## WZnAl2(1 0 0) surface (I-4m2, tetragonal), thickness t = 7.4 Å
HSEsol results
N(E) within ~0.2 eV of EF: 0.236 states/eV per atom

## Y5CuGa4(1 1 0) surface (P4/mmm, tetragonal), thickness t = 7.4 Å
HISS results
N(E) within ~0.2 eV of EF: 0.642 states/eV per atom

## BaMg2Ag4Zn (R-3m, rhombohedral)
PBEsol results
N(E) within ~0.2 eV of EF: 0.445 states/eV per atom

## SrAg2InGa (Imm2), (010) surface, 6.7 Å film
PBEsol results
N(E) within ~0.2 eV of EF: 0.589 states/eV per atom